1. Ru(0001), with a quarter layer of O in hcp hollows (2×2), surface Ru atom (bonded to 9 Ru, and to O of the adsorbate; 1.2 Å below the adsorbate-free surface's top heavy atom) beside intact adsorbed H2O, coverage 0.99 per nm²: r2SCAN ΔSCF on r2SCAN+rVV10 geometries Ru 3d5/2 core-level binding energy (CLBE, Fermi-level reference, aligned to one measured peak) 279.70 eV, Ru 3d5/2 core-level shift with respect to the substrate line -0.30 eV, initial-state contribution to the Ru 3d5/2 core-level shift relative to the substrate peak -0.27 eV, final-state contribution to the Ru 3d5/2 core-level shift relative to the substrate peak -0.03 eV